DFT results

Ag2CdGeS4(110) [I-4, #82] / r2SCAN+rVV10 / γ_surf: 0.63 J m⁻²